Simulation summary

Q: What does optB88-vdW give for tetragonal SnCuO₂ (space group P4mm, #99)?
A: The formation energy is -1.05 eV/atom.

Q: What does PBEsol give for monoclinic RhCu₂Al (space group P2/m, #10) (at the lattice parameters of NiCu₂Al)?
A: The density of states within about 0.2 eV of the Fermi level is 0.382 states/eV per atom and the mean Fermi velocity is 5.665 10⁵ m/s.

Q: What does PET-OMAD-S (machine-learned potential) give for trigonal ordered In₀.₅Al₀.₅N (space group P3m1, #156)?
A: The elastic constant C44 is 58.79 GPa.

Task: estimate the PBE result for K5AgS3 (space group P-62m) (+1% biaxial strain in the (0001) plane) (remark: doubtful).
Answer: hole mass (harmonic mean over directions) 4.673 m_e